We ran HSEsol on RhCu2 (I4/mmm) and found that its density of states within about 0.2 eV of the Fermi level is 0.587 states/eV per atom and its mean Fermi velocity is 5.224 10⁵ m/s.
We ran vdW-DF2 on W2ZrS6 (C2/m) and found that its density of states within about 0.2 eV of the Fermi level is 0.333 states/eV per atom.
When RhV (Pmma) is calculated with DFT-r2SCAN, the density of states within about 0.2 eV of the Fermi level is 1.336 states/eV per atom and the mean Fermi velocity is 2.861 10⁵ m/s.
We ran DFT-PBEsol on Zn2Ni2NbTi (P-3m1) and found that its density of states within about 0.2 eV of the Fermi level is 0.430 states/eV per atom.
When MoCoTi (Imma) is calculated with DFT-r2SCAN, the density of states within about 0.2 eV of the Fermi level is 1.216 states/eV per atom.
When In2WTi3 (P4/mmm) is calculated with DFT-r2SCAN, the density of states within about 0.2 eV of the Fermi level is 0.580 states/eV per atom, the Drude plasma energy (mean over directions) is 2.346 eV, the Drude plasma energy (in the basal plane) is 2.712 eV, the resistivity times mean free path, ρλ (mean over directions) is 24.25 10⁻¹⁶ Ω m², the resistivity times mean free path, ρλ (in the basal plane) is 20.95 10⁻¹⁶ Ω m² and the resistivity times mean free path, ρλ (along c) is 35.44 10⁻¹⁶ Ω m².
We ran LAK on LaTi2Ga2 (I4/mmm) and found that its density of states within about 0.2 eV of the Fermi level is 0.746 states/eV per atom, its spin polarisation near the Fermi level is 8.38 % and its largest spin moment on one atom is 0.866 μB.
We ran DFT-PBEsol on ordered W0.375Mo0.625 (C2) (lattice parameters set to Ta3Mo5 values) and found that its density of states within about 0.2 eV of the Fermi level is 0.570 states/eV per atom.
We ran LAK on GaPtSc (P-6m2) and found that its density of states within about 0.2 eV of the Fermi level is 0.522 states/eV per atom and its mean Fermi velocity is 4.687 10⁵ m/s.
When MgIr3V2 (P4/mmm) is calculated with DFT-HSE06, the density of states within about 0.2 eV of the Fermi level is 0.650 states/eV per atom.
We ran rev-vdW-DF2 on TiZrHfTe6 (P3m1) and found that its density of states within about 0.2 eV of the Fermi level is 0.388 states/eV per atom.
We ran MS-PBEl on MoTa5 (Cmmm) and found that its density of states within about 0.2 eV of the Fermi level is 1.117 states/eV per atom.